Calculated properties

[a collision-limit estimate on PBE0-D3(BJ)] gas-phase reaction [TaI5]2 → 2 TaI5 (remark: not checked against measurements; at the collision or kT/h limit): log10 of an upper bound on the high-pressure rate constant in s⁻¹ (300 °C) = 13.1
[HSE06] alpha-quartz SiO₂, carbon incorporated on the oxygen sublattice, charge +1, spin 1/2, about C1 symmetry, nucleus: O with 2 Si at 1.60 to 1.61 Å, 2.63 Å from the atom with the most spin (remark: this charge is never the stable one): net p spin on the atom (in its PAW sphere) = 0.011 electrons
[optB88-vdW//rev-vdW-DF2] cyclo[C(CH₂CH₃)CH₂CH₂CH₂CH] adsorbate on the Si-terminated (111) surface of NiSi₂ (remark: the same calculation in rev-vdW-DF2 missed its lab check): adsorption energy (negative if bound) = -1.20 eV, formation energy (against CH4(g) and H2(g)) = 4.68 eV
[transition-state theory with Eckart tunneling on PBE0-D3(BJ)//ωB97X-D3(BJ)] homogeneous gas reaction in which HfF₄ and Al(C₂H₅)₃ swap ligands to yield Hf(C₂H₅)F₃ and Al(C₂H₅)₂F (remark: not checked against measurements; one step's saddle wasn't found in DFT; overstated, as the saddle lies below the reactants; the pair may be trapped as a complex): log10 of the rate constant in cm³ molecule⁻¹ s⁻¹ (100 °C, high-pressure limit) = -10.0, log10 of the rate constant in cm³ molecule⁻¹ s⁻¹ (200 °C, high-pressure limit) = -10.3, log10 of the rate constant in cm³ molecule⁻¹ s⁻¹ (300 °C, high-pressure limit) = -11.0, log10 of the rate constant in cm³ molecule⁻¹ s⁻¹ (400 °C, high-pressure limit) = -11.5
[RPBE ΔSCF on r2SCAN+rVV10 geometries] clean RuAl(110), C atom (bonded to H and 2 C, and to Ru of the surface) of intact adsorbed NiCp2, coverage 1.00 per nm² (remark: its lab check passed, but had no case like this; partly dissociated, with a bond stretched by over 18%): core-level C 1s binding energy (from the Fermi level, calibrated to one measured line) = 283.95 eV
[B3LYP-D4/C-PCM with no outer waters] [BOF₃]²⁻ dianion in the aqueous phase, tetrahedral, singlet: zero-point energy = 33.4 kJ/mol, coordination number of B = 4
[HSE06] ZnO (wurtzite), Li content 25% and In content 25% of cation sites, stress-free, one quasi-random Zn24Li12In12O48 cell (remark: not checked against measurements): static permittivity perpendicular to c (at fixed strain) = 10.24, static permittivity along c (at fixed strain) = 13.65
[rev-vdW-DF2 on r2SCAN+rVV10 geometries] single Ir adatom on a free-standing pristine GaS monolayer (remark: the same calculation in r2SCAN+rVV10 missed its lab check): binding energy (at its deepest site, against the free atom, positive if bound) = 5.77 eV, energy relative to the free atom (at the transition state for passing through) = -3.23 eV